DFT results

1. Ca2Rh2In (P4/mbm): r2SCAN meta-GGA formation energy -0.6 eV/atom
2. Ca1 La2 O6 Zr1 (R3): DD-r²SCANH with spin-orbit coupling DD-r²SCANH direct–fundamental gap difference E$_{g}$,dir − E$_{g}$ 0.18 eV